DFT results

1. bare Mo(110) versus AlN(0001), with NH2 on three in four of the top Al atoms and NH3 on the rest, initial uptake of MoCl5 after the inhibitor (dimethylamino)trimethylsilane (100 Pa; a full layer wherever it stays), precursor at 10 Pa: transition-state theory on rev-vdW-DF2//r2SCAN+rVV10 (no better than guessing on published processes) (remark: this method missed its lab check on sticking probabilities; first steps on ideal surfaces, not a film's selectivity; this approach missed its lab check on selectivity; uptake on AlN may be too low; uptake on Mo(110) may be too high) log10 of the uptake rate on Mo(110) over that on AlN (250 °C) 4.6, log10 of the uptake rate on Mo(110) over that on AlN (400 °C) 4.7, log10 of the uptake rate on Mo(110) over that on AlN (550 °C) 4.7